Computed values

Task: estimate the r2SCAN with semicore states result for an O atom (bonded to 1 Ga and 2 Zn at 1.81 to 1.96 Å) in amorphous Ga-Zn-O with Ga:Zn = 1:5 (non-defective cell, melt-quench realization 4) (remark: such values missed their lab check; a learned potential made the glass).
Answer: C_Q(¹⁷O) 4.60 MHz

Q: What does r2SCAN with semicore states give for an O atom (bonded to 1 In and 3 Ga at 1.93 to 2.43 Å) in amorphous In-Ga-O with In:Ga = 1:2 (non-defective cell, melt-quench realization 3) (remark: such values missed their lab check; a learned potential made the glass; the sign means little, as η is near 1)?
A: The C_Q(¹⁷O) is 2.86 MHz.

Task: estimate the LAK on r2SCAN geometries result for an O atom (bonded to 3 In and 1 Ga at 1.94 to 2.35 Å) in amorphous In-Ga-O with In:Ga = 2:1 (non-defective cell, melt-quench realization 7) (remark: such values missed their lab check; a learned potential made the glass).
Answer: C_Q(¹⁷O) 3.29 MHz

Q: What does HSE06 on r2SCAN geometries give for an O atom (bonded to 2 In and 2 Zn; 2.82 Å from the defect) at an O vacancy holding two H (charge +2; as one H on metal and a hydroxyl; the missing O was bonded to 4 In; nearest metals In at 2.2 Å, In at 2.2 Å, In at 2.5 Å, Zn at 3.0 Å and In at 3.1 Å) in amorphous In-Ga-Zn oxide (In:Ga:Zn = 2:1:3) (remark: such values missed their lab check; a learned potential made the glass; includes a lasting rearrangement of the glass)?
A: The C_Q(¹⁷O) is 2.80 MHz.

Task: estimate the LAK on r2SCAN geometries result for an O atom (bonded to 4 In; 2.63 Å from the defect) at an O vacancy holding one H (charge -1; as H on metal; the missing O was bonded to 4 In; nearest metals In at 1.9 Å, In at 2.2 Å, In at 2.4 Å, In at 2.4 Å and In at 3.4 Å) in amorphous form of In₂O₃ (remark: such values missed their lab check; a learned potential made the glass; it may ionize in a larger cell; metals trap two of the electrons, and in HSE06 such forms are almost never as stable as charge +1; includes a lasting rearrangement of the glass).
Answer: C_Q(¹⁷O) -1.31 MHz

Task: estimate the HSE06 on r2SCAN geometries result for an O atom (bonded to 1 In and 2 Ga; 2.82 Å from the defect) at an O vacancy with one H 4.1 Å away (charge +1; as H on metal; the missing O was bonded to 3 Ga; the metals nearest to the vacant site are Ga at 2.2 Å, Ga at 2.6 Å, Ga at 2.9 Å, Ga at 3.1 Å and Ga at 3.1 Å) in amorphous In-Ga-O with In:Ga = 1:5 (remark: such values missed their lab check; a learned potential made the glass).
Answer: C_Q(¹⁷O) 5.62 MHz

Q: What does DFT-r2SCAN give for an O atom (bonded to 3 In and 1 Zn; 3.20 Å from the defect) at an O vacancy (charge 0; the missing O was bonded to 3 In and 1 Zn; nearest metals In at 1.7 Å, In at 2.2 Å, Zn at 2.3 Å, In at 2.7 Å and Zn at 3.4 Å) in amorphous In-Zn oxide (In:Zn = 2:1) (remark: such values missed their lab check; a learned potential made the glass; it may ionize in a larger cell)?
A: The C_Q(¹⁷O) is -2.40 MHz and the asymmetry parameter η of the electric field gradient tensor is 0.52.

Task: estimate the LAK on r2SCAN geometries result for an O atom (bonded to 1 Ga and 2 Zn; 2.72 Å from the defect) at interstitial H (charge -1; as H on metal; nearest metals Zn at 1.7 Å, Zn at 1.7 Å, Ga at 3.1 Å, Ga at 3.2 Å and Ga at 3.4 Å) in amorphous Ga-Zn-O with Ga:Zn = 1:1 (remark: such values missed their lab check; a learned potential made the glass; usually not the lowest form at this charge).
Answer: C_Q(¹⁷O) 4.26 MHz

Q: What does LAK on r2SCAN geometries give for an O atom (bonded to 2 Ga and 1 Zn; 2.81 Å from the defect) at an O vacancy holding two H (charge 0; as two H on metals; the missing O was bonded to 2 Ga and 1 Zn; nearest metals Ga at 1.8 Å, Ga at 1.9 Å, Zn at 2.5 Å, Ga at 2.6 Å and Zn at 3.2 Å) in amorphous InGaZnO_x (In/Ga/Zn molar ratio 1/3/6) (remark: such values missed their lab check; a learned potential made the glass)?
A: The C_Q(¹⁷O) is 4.60 MHz.

Q: What does HSE06 on r2SCAN geometries give for an O atom (bonded to 1 In, 1 Ga and 1 Zn; 2.90 Å from the defect) at an O vacancy holding one H (charge -1; as H on metal; the missing O was bonded to 1 In and 2 Ga; nearest metals Ga at 1.9 Å, In at 2.0 Å, Ga at 2.5 Å, Zn at 2.7 Å and In at 3.1 Å) in amorphous InGaZnO_x (In/Ga/Zn molar ratio 1/2/1) (remark: such values missed their lab check; a learned potential made the glass; metals trap two of the electrons, and in HSE06 such forms are almost never as stable as charge +1; includes a lasting rearrangement of the glass)?
A: The C_Q(¹⁷O) is 5.12 MHz.

Q: What does HSE06 on r2SCAN geometries give for an O atom (bonded to 3 In; 3.22 Å from the defect) at interstitial H (charge -1; as H on metal; nearest metals Zn at 1.7 Å, In at 1.8 Å, In at 2.8 Å, In at 2.8 Å and Ga at 3.4 Å) in amorphous InGaZnO_x (In/Ga/Zn molar ratio 3/1/2) (remark: such values missed their lab check; a learned potential made the glass; usually not the lowest form at this charge)?
A: The C_Q(¹⁷O) is 4.87 MHz.

Task: estimate the r2SCAN with semicore states result for an O atom (bonded to 4 In at 2.11 to 2.42 Å) in amorphous InGaZnO_x (In/Ga/Zn molar ratio 10/1/1) (non-defective cell, melt-quench realization 6) (remark: such values missed their lab check; a learned potential made the glass).
Answer: C_Q(¹⁷O) -2.33 MHz

Task: estimate the DFT-r2SCAN result for an O atom (bonded to 3 In; to 4 In without the defect; 1.81 Å from the defect) at an O vacancy (charge +2; the missing O was bonded to 2 In and 1 Ga; nearest metals In at 1.4 Å, In at 2.5 Å, Zn at 2.9 Å, Ga at 3.0 Å and Zn at 3.3 Å) in amorphous InGaZnO_x (In/Ga/Zn molar ratio 5/1/3) (remark: such values missed their lab check; a learned potential made the glass; includes a lasting rearrangement of the glass).
Answer: C_Q(¹⁷O) 5.37 MHz and asymmetry parameter η of the electric field gradient tensor 0.50

Task: estimate the LAK on r2SCAN geometries result for an O atom (bonded to 2 In and 3 Zn; 3.57 Å from the defect) at interstitial H (charge -1; as a hydroxyl; nearest metals Zn at 2.4 Å, Zn at 2.4 Å, Zn at 2.4 Å, Zn at 2.4 Å and In at 2.5 Å) in amorphous In-Zn-O with In:Zn = 1:2 (remark: such values missed their lab check; a learned potential made the glass; it may ionize in a larger cell; metals trap two of the electrons, and in HSE06 such forms are almost never as stable as charge +1).
Answer: C_Q(¹⁷O) 2.68 MHz

Q: What does HSE06 on r2SCAN geometries give for an O atom (bonded to 1 In and 2 Ga; 2.72 Å from the defect) at an O vacancy holding one H (charge -1; as H on metal; the missing O was bonded to 1 In, 1 Ga and 1 Zn; nearest metals Zn at 2.2 Å, Ga at 2.2 Å, In at 2.5 Å, Ga at 2.8 Å and Zn at 3.1 Å) in amorphous InGaZnO_x (In/Ga/Zn molar ratio 1/4/1) (remark: such values missed their lab check; a learned potential made the glass; it may ionize in a larger cell; metals trap two of the electrons, and in HSE06 such forms are almost never as stable as charge +1)?
A: The C_Q(¹⁷O) is 4.96 MHz.

Task: estimate the HSE06 on r2SCAN geometries result for an O atom (bonded to 3 In; to 4 In without the defect; 3.22 Å from the defect) at an O vacancy holding two H (charge +2; as one H on metal and a hydroxyl; the missing O was bonded to 1 In, 2 Ga and 1 Zn; nearest metals Ga at 1.7 Å, Zn at 2.0 Å, In at 2.2 Å, Ga at 2.9 Å and In at 3.8 Å) in amorphous In-Ga-Zn oxide (In:Ga:Zn = 2:1:1) (remark: such values missed their lab check; a learned potential made the glass).
Answer: C_Q(¹⁷O) 2.46 MHz